Simulation summary

binary-encounter-Bethe (BEB) theory on Hartree-Fock orbitals with an ωB97M-V threshold run on gaseous CN, name: cyano radical (remark: not checked against measurements) finished: electron energy E_max at peak ionization cross section = 86 eV
binary-encounter-Bethe (BEB) theory on Hartree-Fock orbitals with an ωB97M-V threshold run on gaseous c-C4H7F, name: fluorocyclobutane (remark: not checked against measurements) finished: electron energy E_max at peak ionization cross section = 84 eV
binary-encounter-Bethe (BEB) theory on Hartree-Fock orbitals with an ωB97M-V threshold run on gaseous GeHF3, name: trifluorogermane (remark: not checked against measurements) finished: electron energy E_max at peak ionization cross section = 112 eV
binary-encounter-Bethe (BEB) theory on Hartree-Fock orbitals with an ωB97M-V threshold run on gaseous (CH2SiCl2)2, name: 1,1,3,3-tetrachloro-1,3-disilacyclobutane (remark: not checked against measurements) finished: electron energy E_max at peak ionization cross section = 72 eV
binary-encounter-Bethe (BEB) theory on Hartree-Fock orbitals with an ωB97M-V threshold run on gaseous C5F12, name: perfluoropentane (remark: not checked against measurements; its ionization threshold is unsure) finished: electron energy E_max at peak ionization cross section = 130 eV
binary-encounter-Bethe (BEB) theory on Hartree-Fock orbitals with an ωB97M-V threshold run on gaseous HONO, name: nitrous acid (remark: not checked against measurements) finished: electron energy E_max at peak ionization cross section = 104 eV
binary-encounter-Bethe (BEB) theory on Hartree-Fock orbitals with an ωB97M-V threshold run on gaseous SiH2Cl, name: chlorosilyl radical (remark: not checked against measurements) finished: electron energy E_max at peak ionization cross section = 63 eV
binary-encounter-Bethe (BEB) theory on Hartree-Fock orbitals with an ωB97M-V threshold run on gaseous SnH2, name: tin dihydride (remark: not checked against measurements) finished: electron energy E_max at peak ionization cross section = 48 eV
binary-encounter-Bethe (BEB) theory on Hartree-Fock orbitals with an ωB97M-V threshold run on gaseous CFCl3, name: trichlorofluoromethane (remark: not checked against measurements) finished: electron energy E_max at peak ionization cross section = 81 eV
binary-encounter-Bethe (BEB) theory on Hartree-Fock orbitals with an ωB97M-V threshold run on gaseous GeH2Cl, name: chlorogermyl radical (remark: not checked against measurements) finished: electron energy E_max at peak ionization cross section = 62 eV
binary-encounter-Bethe (BEB) theory on Hartree-Fock orbitals with an ωB97M-V threshold run on gaseous SiF3Cl, name: chlorotrifluorosilane (remark: not checked against measurements) finished: electron energy E_max at peak ionization cross section = 100 eV
binary-encounter-Bethe (BEB) theory on Hartree-Fock orbitals with an ωB97M-V threshold run on gaseous GeF2, name: difluorogermylene (remark: not checked against measurements) finished: electron energy E_max at peak ionization cross section = 98 eV